Calculated properties

compound  system  functional  remark  average DOS within approximately ±0.2 eV of the Fermi level [states/eV per atom]  DOS spin polarization near E<sub>F</sub> [%]  highest spin magnetic moment among all atomic sites [Bohr magnetons]
MnFe<sub>2</sub>Co  (11-20)-cut slab, about 7 Å thick, with Re for the outermost Mn  MS-B86bl  doubtful  0.942  -5.08  2.729